formula	space group	case	functional	paramagnetic DFT+DMFT gap [eV]	largest long-time local moment (z component, paramagnetic DMFT) [Bohr magnetons]	largest equal-time local moment along one axis in DMFT [Bohr magnetons]
MnBeSiO₄	I4̄	double counting: following, kelvin: 600	PBEsol+DMFT at 600 K, paramagnetic	5.5	4.9	4.88
MnAlF5	Cmcm	double counting: following, kelvin: 600	PBEsol+DMFT at 600 K, paramagnetic	6.8	4.9	4.93